Simulation summary

## ordered AlAs0.25P0.75 (P-43m), -0.75% biaxial strain in the (111) plane
GFN1-xTB (tight binding) results
energy relative to the unstrained cell: 1.139 meV/atom
mean in-plane stress, positive in tension: -1.156 GPa

## titanium aluminum nitride (Ti4AlN3) (P6_3/mmc), +3% biaxial strain in the (0001) plane
DFT (PBEsol) results
strain normal to the (0001) plane: -1.685 %

## CdSiCS (P3m1)
DFT (PBEsol) results
density of states within about 0.2 eV of the Fermi level: 0.427 states/eV per atom
mean Fermi velocity: 3.160 10⁵ m/s

## titanium tungsten nitride (TiWN2) (P3m1)
PET-MAD-S 1.6 (machine-learned potential) results
energy relative to the P-6m2 order with 8% unlike pairs: -81.14 meV/atom

## tantalum vanadium selenide (TaVSe5) (Pm), +2% biaxial strain in the (001) plane
PET-OMat-S+D3(BJ) (machine-learned potential) results
energy relative to the unstrained cell: 2.106 meV/atom
mean in-plane stress, positive in tension: 0.598 GPa

## YSeH (P-6m2), -2.4% uniaxial strain along [11-20]
PET-OMAD-S+D3(BJ) (machine-learned potential) results
lowest optical phonon at the zone centre (negative if imaginary): 208.3 cm⁻¹

## β-Mg3As2 (P-3m1), -2% biaxial strain in the (10-10) plane
HSE06@PBE results
calculated band gap: 1.3 eV
expt.: unstrained Mg3As2 (cubic, Ia-3): band gap 2.6 eV

## silver copper oxide (AgCuO4) (Amm2)
DFT (PBE) results
volume: 11 Å³/atom

## magnesium scandium niobium oxide (Mg2ScNbO6) (Pmm2)
DFT (PBEsol) results
volume: 13 Å³/atom

## CdPTe3 (C2/m), -1.5% biaxial strain in the (001) plane
PBE+D3(BJ) results
calculated band gap: 0.2 eV

## Zn5S2Se2Te (R3m), +0.8% biaxial strain in the (0001) plane
DFT (PBEsol) results
energy relative to the unstrained cell: 0.936 meV/atom
mean in-plane stress, positive in tension: 1.000 GPa

## ordered In1.5Al0.5O3 (R3), -2% biaxial strain in the (10-10) plane
DFT-LDA results
lattice constant c: 13.65 Å
density: 7.047 g/cm³
mean distance to the nearest neighbour: 1.960 Å
shortest distance from O to its first shell of neighbours: 1.870 Å
longest distance from O to its first shell of neighbours: 2.276 Å
strain normal to the (10-10) plane: 1.787 %

## Al4PAsSb2 (Cm), +2% biaxial strain in the (100) plane
PBE+D3(BJ) results
hole mass (harmonic mean over directions): 0.209 m_e
energy relative to the unstrained cell: 8.052 meV/atom
mean in-plane stress, positive in tension: 2.573 GPa

## hcp ruthenium (P6_3/mmc), at 4 GPa
PET-MAD-S 1.6 (machine-learned potential) results
lowest optical phonon at the zone centre (negative if imaginary): 192.3 cm⁻¹

## Al3GaSb2As2 (Amm2)
PBE0 results
calculated smallest direct gap: 1.835 eV

## iron cobalt platinum boride (Fe2CoPtB4) (Pm)
PET-OMat-S (machine-learned potential) results
volume: 9 Å³/atom

## lead hafnium ruthenium oxide (Pb2HfRuO6) (C2/m)
DFT (PBEsol) results
volume: 13 Å³/atom

## thallium silver iodide (TlAg2I3) (Cmcm), on the lattice of CsAg2I3
HSE06@PBE results
calculated band gap: 3.1 eV

## LiInO2 (lithium indium oxide) (I4_1/amd)
DFT (PBEsol) results
remark: without LO-TO splitting
highest zone-center phonon: 544 cm-1

## Hf4Bi2NaKO12 (Pmm2), -1% biaxial strain in the (100) plane
DFT (PBEsol) results
hole mass (harmonic mean over directions): 1.732 m_e
mean in-plane stress, positive in tension: -2.726 GPa

## titanium platinum palladium germanide (TiPtPd2Ge2) (P2/m)
PET-OMAD-S (machine-learned potential) results
bulk modulus: 161 GPa

## magnesium cadmium zinc telluride (MgCdZn2Te4) (Pm), -0.75% biaxial strain in the (001) plane
DFT (PBE) results
volume: 32 Å³/atom

## GeSe2O6 (P21/c)
DFT (PBE) results
volume: 14 Å³/atom

## BiS2 (bismuth disulfide) (C2/m), +1.6% uniaxial strain along [100]
DFT (PBEsol) results
energy relative to the unstrained cell: 1.539 meV/atom
uniaxial stress, positive in tension: 1.366 GPa